Calculations on BiTl₃F₆ (Fm3̄m, no. 225) (at a pressure of 2 GPa) with DFT-PBE yield a mh* (harmonic average over directions) of 0.363 m_e.